Simulation summary

formula & system & functional & remark & result \\
\hline
surface reaction CO(ads) → C(ads) + O(ads) on Mo(321) with CO preadsorbed at a coverage of 9.0 nm⁻² & surface cell area 1.11 nm² & harmonic transition-state theory on RPBE//rev-vdW-DF2 & the surface itself rearranges; the layer rearranges into a lower form than its reference; the layer has a lower arrangement that the search missed; counts from the reactant's rearranged layer; the search may have missed a lower arrangement of the layer; no saddle was found on the path & log10 of the rate constant of the forward reaction in s⁻¹ at 200 °C 13.0; log10 of the rate constant of the forward reaction in s⁻¹ at 300 °C 13.1; log10 of the rate constant of the forward reaction in s⁻¹ at 400 °C 13.1 \\
reaction H$_2$* → 2 H* on H-precovered (13.8 nm⁻²), Al/Rh-terminated RhAl(110) & surface cell area 1.01 nm² & harmonic transition-state theory on r2SCAN+rVV10//rev-vdW-DF2 & the same calculation in rev-vdW-DF2 missed its lab check on clean surfaces' barriers; getting through the layer probably has a higher barrier & log10 of the rate constant of the forward reaction in s⁻¹ at 200 °C 10.7; log10 of the rate constant of the forward reaction in s⁻¹ at 300 °C 10.5; log10 of the rate constant of the forward reaction in s⁻¹ at 400 °C 10.4; log10 k$_b$ (s⁻¹ per site, unit coverages) at 300 °C 11.5; log10(s$_r$) at 300 °C, with s$_r$ the reactive sticking coefficient without blocking by the layer -1.0 \\
the reaction CCHCHCHC* → CHCHC* + CHC* on Ir(100) & - & harmonic transition-state theory on RPBE//rev-vdW-DF2 & - & log10 of the rate constant of the forward reaction in s⁻¹ at 200 °C 1.2; log10 of the rate constant of the forward reaction in s⁻¹ at 300 °C 3.3; log10 of the rate constant of the forward reaction in s⁻¹ at 400 °C 4.8; log10 k$_b$ (s⁻¹ per site, unit coverages) at 300 °C 1.8 \\
reaction Al(acac)I* → Al(acac)* + I* on Al-terminated Ni2Al3(10-11) & acac: acetylacetonate & harmonic transition-state theory on rev-vdW-DF2 & this method missed its lab check on barriers; the saddle is mainly another motion than the bond's breaking & log10 of the rate constant of the forward reaction in s⁻¹ at 200 °C 7.9; log10 of the rate constant of the forward reaction in s⁻¹ at 300 °C 8.8; log10 of the rate constant of the forward reaction in s⁻¹ at 400 °C 9.4; log10 k$_b$ (s⁻¹ per site, unit coverages) at 300 °C 8.2 \\
the reaction Ru(cyclo[C(CHCH3)CHCHCHCHCH])* → Ru* + cyclo[C(CHCH3)CHCHCHCHCH]* on Ru(0001) & - & harmonic transition-state theory on r2SCAN+rVV10//rev-vdW-DF2 & the same calculation in rev-vdW-DF2 missed its lab check on barriers; an adsorbate's ring lies on the surface, and has nearly left its metal & log10 of the rate constant of the forward reaction in s⁻¹ at 200 °C 8.1; log10 of the rate constant of the forward reaction in s⁻¹ at 300 °C 8.8; log10 of the rate constant of the forward reaction in s⁻¹ at 400 °C 9.4 \\
the reaction CH3CHCH2* → CH2CHCH2* + H* on Si-terminated PtSi(011) (axes b < a < c) precovered with 12.7 Pt per nm² & 1.58 nm² cell & harmonic transition-state theory on rev-vdW-DF2 & this method missed its lab check on clean surfaces' barriers; the surface itself rearranges; the layer rearranges into a lower form than its reference; the layer has a lower arrangement that the search missed; counts from the reactant's rearranged layer; the layer is metastable & log10 of the rate constant of the forward reaction in s⁻¹ at 200 °C 6.5; log10 of the rate constant of the forward reaction in s⁻¹ at 300 °C 7.6; log10 of the rate constant of the forward reaction in s⁻¹ at 400 °C 8.4 \\
loss of one H atom from adsorbed CH$_2$NC(CH$_3$)NCH to the Al/Ru-terminated RuAl(110) surface, leaving CHNC(CH$_3$)NCH* and H* & - & harmonic transition-state theory on r2SCAN+rVV10//rev-vdW-DF2 & the same calculation in rev-vdW-DF2 missed its lab check on barriers; the slab's lower magnetic state isn't used & log10 of the rate constant of the forward reaction in s⁻¹ at 200 °C 12.5; log10 of the rate constant of the forward reaction in s⁻¹ at 300 °C 12.6; log10 of the rate constant of the forward reaction in s⁻¹ at 400 °C 12.7; log10 k$_b$ (s⁻¹ per site, unit coverages) at 300 °C 7.4 \\
*Al(CH$_2$CHCH$_2$)(C$_2$H$_5$) → *Al(CH$_2$CHCH$_2$) + *C$_2$H$_5$ on the Al-terminated (100) facet of NiAl & - & harmonic transition-state theory on r2SCAN+rVV10//rev-vdW-DF2 & the same calculation in rev-vdW-DF2 missed its lab check on barriers; the barrier may be far too high, as the path may not begin at the reactant's lowest pose & log10 of the rate constant of the forward reaction in s⁻¹ at 200 °C 1.3; log10 of the rate constant of the forward reaction in s⁻¹ at 300 °C 3.2; log10 of the rate constant of the forward reaction in s⁻¹ at 400 °C 4.5; log10 k$_b$ (s⁻¹ per site, unit coverages) at 300 °C 1.7 \\
decomposition of AlH(CH$_3$)$_2$* to Al(CH$_3$)$_2$* + H* over aluminum-terminated Al$_3$Ta(110) with preadsorbed tantalum (17.9 atoms/nm²) & surface cell area 1.4 nm² & harmonic transition-state theory on RPBE//rev-vdW-DF2 & it may split as it lands & log10 of the rate constant of the forward reaction in s⁻¹ at 200 °C 12.6; log10 of the rate constant of the forward reaction in s⁻¹ at 300 °C 12.8; log10 of the rate constant of the forward reaction in s⁻¹ at 400 °C 12.9 \\
reaction Ni(iPr-dad)2* → Ni(CH3CH(CH3)NCHCHNC(CH3)CH3)(iPr-dad)* + H* on Ni/Si-terminated NiSi(111) precovered with 3.9 Cl per nm² & 1.54 nm² cell, iPr-dad: 1,4-diisopropyl-1,4-diazabutadiene & harmonic transition-state theory on RPBE//rev-vdW-DF2 & includes a transfer of charge that depends on the cell, and is probably overstated; the layer rearranges into a higher form than its reference, and a lower one may exist; the search may have missed a lower arrangement of the layer; may be too fast, as any rise to the separated fragments isn't counted; the reactant is unbound in this method, so this means little & log10 of the rate constant of the forward reaction in s⁻¹ at 200 °C -1.5; log10 of the rate constant of the forward reaction in s⁻¹ at 300 °C 0.8; log10 of the rate constant of the forward reaction in s⁻¹ at 400 °C 2.4 \\
conversion of adsorbed Hf(NH)Br$_3$ to adsorbed Hf(HBr)NBr$_2$ on the Hf/N-terminated HfN(100) surface & - & harmonic transition-state theory on optB88-vdW//rev-vdW-DF2 & the same calculation in rev-vdW-DF2 missed its lab check on barriers & log10 of the rate constant of the forward reaction in s⁻¹ at 200 °C -20.3; log10 of the rate constant of the forward reaction in s⁻¹ at 300 °C -14.3; log10 of the rate constant of the forward reaction in s⁻¹ at 400 °C -10.1; log10 of the reverse rate coefficient in s⁻¹ at 300 °C 11.7 \\
the reaction Si2Cl6* → SiCl2SiCl3* + Cl* on Ni-terminated δ-Ni2Si(100) (axes b < a < c) precovered with 3.8 Cl per nm² & 1.05 nm² cell & harmonic transition-state theory on rev-vdW-DF2 & this method missed its lab check on clean surfaces' barriers; the layer rearranges into a higher form than its reference, and a lower one may exist; DFT didn't follow the whole path; may be too fast, as any rise to the separated fragments isn't counted & log10 of the rate constant of the forward reaction in s⁻¹ at 200 °C 6.2; log10 of the rate constant of the forward reaction in s⁻¹ at 300 °C 7.3; log10 of the rate constant of the forward reaction in s⁻¹ at 400 °C 8.0 \\